Calculated properties

* nickel, (001) surface, 12.1 Å film: DFT-PBEsol net magnetic moment μ 0.68 μ_B/atom
* NiSiV (F-43m): DFT-PBEsol density of electronic states g(E) within roughly 0.2 eV on either side of the Fermi level 1.327 states/eV per atom, mean Fermi velocity ⟨v_F⟩ 1.419 10⁵ m/s, spin polarization near the Fermi level 78.58 %, modulus of rigidity (Hill average) 80.11 GPa, Hill Young's modulus E_H 209.8 GPa, C11 269.7 GPa
* damiaoite (In2Pt), (111) surface, 7.5 Å film: revPBE (remark: doubtful: the k-mesh, or the interpolation on it, may be too coarse) density of electronic states g(E) within roughly 0.2 eV on either side of the Fermi level 0.519 states/eV per atom
* AlGa2N3 (P3m1), (11-20) surface, 9.5 Å film: DFT (LDA) ionization energy 5.95 eV